PBE0-D3(BJ)/SMD//B3LYP-D4 run on OH⁻ attack on an AlCl2(H2O)-OAl(OH)2(H2O) cluster representing Al2O3 with Al–O bond rupture in aqueous medium, 3 further explicit waters, etchant at 1 mol/L, hydrolysis (remark: this method missed its lab check; the metal has fewer neighbors than in many solids, so may react far more easily than its film; the metal may hold too few waters; ωB97M-V's barriers on metals are below measured ones; forms with a further bridge, which can be much lower, were left out) finished: ΔG‡ at 25 °C (maximum rise in G from the reactants or any prior minimum) = 16.0 kJ/mol, common logarithm of the transition-state theory (TST) rate per bond per second in 1 molar etchant at 25 °C = 10.0
PBE0-D3(BJ)/SMD//B3LYP-D4 run on aqueous reaction Sc(OH)2(H2O)-OSi(OH)3 + F⁻ (Sc–O cleavage, Sc silicate cluster model), 3 further explicit waters, etchant at 1 mol/L, an alternative to the lowest path found, a path on which the metal first binds the new group (remark: this method missed its lab check; the metal has fewer neighbors than in many solids, so may react far more easily than its film; the metal may hold too few waters; ωB97M-V's barriers on metals are below measured ones; forms with a further bridge, which can be much lower, were left out) finished: ΔG‡ at 25 °C (maximum rise in G from the reactants or any prior minimum) = 42.1 kJ/mol
PBE0-D3(BJ)/SMD//B3LYP-D4 run on Ge–N bond breaking by OH⁻(aq) in the GeF3-NHGe(OH)3 cluster model of an oxidized Ge nitride surface, 3 further explicit waters, etchant at 1 mol/L, an alternative to the lowest path found, associative path (remark: this method missed its lab check; rough, as a constrained structure stands in for a saddle) finished: ΔG‡ at 25 °C (maximum rise in G from the reactants or any prior minimum) = 37.4 kJ/mol
ωB97M-V/C-PCM//B3LYP-D4 run on the aqueous cleavage of the Si-N bond of Si(NHSiH3)2(NH2)-NH2 (a cluster model of silicon nitride) by H3PO4, 3 further explicit waters, etchant at 1 mol/L, associative path (remark: this method missed its lab check; rough, as its top isn't a saddle; ωB97M-V's Si-N barriers are far below those from measured etch rates) finished: ΔG‡ at 25 °C (maximum rise in G from the reactants or any prior minimum) = 15.4 kJ/mol, common logarithm of the transition-state theory (TST) rate per bond per second in 1 molar etchant at 25 °C = 10.1
ωB97M-V/C-PCM//B3LYP-D4 run on wet-etch step in which aqueous F⁻ breaks the Ge-O bond of the GeO2 cluster model Ge(OH)3-OGe(OH)3, 4 further explicit waters, etchant at 1 mol/L, associative path (remark: this method missed its lab check) finished: ΔG‡ at 25 °C (maximum rise in G from the reactants or any prior minimum) = 71.6 kJ/mol, common logarithm of the transition-state theory (TST) rate per bond per second in 1 molar etchant at 25 °C = 0.2
ωB97M-V/SMD//B3LYP-D4 run on Ge-Si hydrolysis step in acidic wet etching of SiGe (modeled by the GeH3-SiH3 cluster) with aqueous H3O⁺, 3 further explicit waters, etchant at 1 mol/L, direct path with no adduct (remark: this method missed its lab check; ωB97M-V's barriers for Ge and SiGe are far above those from measured etch rates) finished: ΔG‡ at 25 °C (maximum rise in G from the reactants or any prior minimum) = 203.7 kJ/mol, common logarithm of the transition-state theory (TST) rate per bond per second in 1 molar etchant at 25 °C = -22.9, per-bond log_10(k_TST/L mol⁻¹ s⁻¹) at 25 °C in the dilute limit = -22.9
LC-ωPBE-D3(BJ)/SMD//B3LYP-D4 run on aqueous cleavage of the Ga-O bond of Ga(OH)2(H2O)-OSn(OH)3 (a cluster model of an oxide of In, Ga, Zn or Sn, such as IGZO or ITO) by H2O2 (keeping its O-O bond), 3 further explicit waters, etchant at 1 mol/L, an alternative to the lowest path found, direct path with no adduct (remark: this method missed its lab check; the metal has fewer neighbors than in many solids, so may react far more easily than its film; the metal may hold too few waters; ωB97M-V's barriers on metals are below measured ones; forms with a further bridge, which can be much lower, were left out) finished: ΔG‡ at 25 °C (maximum rise in G from the reactants or any prior minimum) = 47.4 kJ/mol
ωB97M-V/C-PCM//B3LYP-D4 run on the aqueous cleavage of the Cd-Se bond of Cd(OH)(H2O)2-SeH (a cluster model of CdSe) by HF, 3 further explicit waters, etchant at 1 mol/L, a path on which the metal first binds the new group (remark: this method missed its lab check; the metal has fewer neighbors than in many solids, so may react far more easily than its film; the metal may hold too few waters; ωB97M-V's barriers on metals are below measured ones) finished: ΔG‡ at 25 °C (maximum rise in G from the reactants or any prior minimum) = 64.4 kJ/mol, common logarithm of the transition-state theory (TST) rate per bond per second in 1 molar etchant at 25 °C = 1.5